First-principles data

Compound & Symmetry & Case & Theory & Result \\
\hline
Cd2Ir & Fm-3m & lattice parameters set to IrIn2 values & DFT-r2SCAN & lowest zone-center optical phonon frequency (negative if imaginary) 130.8 cm^-1 \\
Zr3N2 & R-3m & at 1.5 GPa & DFT-r2SCAN & lowest zone-center optical phonon frequency (negative if imaginary) 101.2 cm^-1 \\
CuZn2As2O8 & P-1 & - & MACE-MPA-0 (machine-learned potential) & lowest zone-center optical phonon frequency (negative if imaginary) 88.12 cm^-1 \\
BiTlCl6 & P312 & - & rVV10 & lowest zone-center optical phonon frequency (negative if imaginary) 29.21 cm^-1 \\
AgAuCuZn & Pmmm & - & SevenNet-l3i5 (machine-learned potential) & lowest zone-center optical phonon frequency (negative if imaginary) 61.71 cm^-1 \\
TiCoAgCu & P4mm & - & DFT-PBEsol & lowest zone-center optical phonon frequency (negative if imaginary) 129.6 cm^-1 \\
ZnLuMg & P-62m & - & PET-OMat-S (machine-learned potential) & lowest zone-center optical phonon frequency (negative if imaginary) 68.52 cm^-1 \\
molybdenum(III) oxide & R-3c & under uniaxial strain of +0.5% in the [11-20] direction & DFT-r2SCAN & lowest zone-center optical phonon frequency (negative if imaginary) 236.6 cm^-1 \\
InAg2MgBa & I-4m2 & - & DFT-r2SCAN & lowest zone-center optical phonon frequency (negative if imaginary) 69.67 cm^-1; phonon resistivity ρ_ph perpendicular to c at T = 300 K 18.27 μΩ cm; c-axis resistivity due to electron-phonon scattering at 300 K 37.88 μΩ cm; dimensionless electron–phonon coupling λ_el-ph 0.416; mean free path of electrons at 300 K 7.506 nm \\
Cu2Mg2Ba & I4/mmm & under uniaxial strain of -0.75% in the [001] direction & SG4 & lowest zone-center optical phonon frequency (negative if imaginary) 96.35 cm^-1 \\
Ti6N & P-31m & - & GFN1-xTB (tight binding) & lowest zone-center optical phonon frequency (negative if imaginary) 162.7 cm^-1 \\
In2TeSe & R3m & - & PBEsol+D3 & lowest zone-center optical phonon frequency (negative if imaginary) 36.74 cm^-1 \\
B2 cobalt aluminide & - & under biaxial strain of +2% in the (111) plane & MACE-MPA-0 (machine-learned potential) & lowest zone-center optical phonon frequency (negative if imaginary) 253.8 cm^-1 \\
SnMg3S4 & P4/mmm & - & DFT-HSE06 & lowest zone-center optical phonon frequency (negative if imaginary) 69.47 cm^-1 \\
Ga2Al2P3Sb & C2 & on the lattice of Ga2Al2As3Sb & DFT-r2SCAN & lowest zone-center optical phonon frequency (negative if imaginary) 101.4 cm^-1 \\
SnHgAs2 & I-42d & - & DFT-r2SCAN & lowest zone-center optical phonon frequency (negative if imaginary) 21.72 cm^-1 \\